DFT results

formula	system	method	remark	base-10 logarithm of the per-site net rate in s⁻¹ at 150 °C, assuming no competing reactions	base-10 logarithm of the per-site net rate in s⁻¹ at 250 °C, assuming no competing reactions	base-10 logarithm of the per-site net rate in s⁻¹ at 350 °C, assuming no competing reactions	base-10 logarithm of the per-site net rate in s⁻¹ at 450 °C, assuming no competing reactions
methylated a-SiO2 slab modeling SiOCH, bearing 2.8 Si-CH3 groups and 1.4 OH groups per nm²	reaction Hthd → thd* + H* (by O-H scission, opening one of the surface's Si-O bonds; Hthd = 2,2,6,6-tetramethyl-3,5-heptanedione (enol)), 1.45 nm² cell, gas at 10 Pa	transition-state theory on r2SCAN+rVV10	this method missed its lab check on sticking probabilities; one patch of a glass that a learned potential made; the product can fall back, so it assumes a further step that takes 1 s; the slab may have a lower form; with estimated vibrations	-16.6	-16.5	-16.4	-16.4